DFT results

Compound	Symmetry	Method	Result	expt.
triclinic ordered TiGe$_{0.125}$Si$_{0.875}$	P-1	r²SCAN	proportion of the positive part of the thermal expansion coefficient α at 300 K cancelled by phonons with Grüneisen parameter γ < 0, from the r2SCAN functional 0.00 %; r2SCAN full-QHA average linear CTE at 300 K 8.5 ppm/K	-
tetragonal DyBi$_2$O$_4$Br	P4/mmm	r²SCAN+rVV10	D$_{calc}$ 8.79 g/cm3; energy relative to competing phases -82 meV/atom	-
alpha-Co$_3$Sn$_2$	-	PBEsol	ΔE$_f$ -0.06 eV atom⁻¹	Co3Sn2 (NiAs type, P63/mmc): formation enthalpy -56.4 kJ/mol (298 K)
trigonal HfTa$_3$C$_2$	P-3m1	r²SCAN	bandwidth of hyperbolic dispersion 0.00 eV; CIELAB chroma 3; perceptual lightness L* 74.2; a* value 1; CIE 1976 colour parameter b* 3; minimum ħω_p over polarizations 2.83 eV	-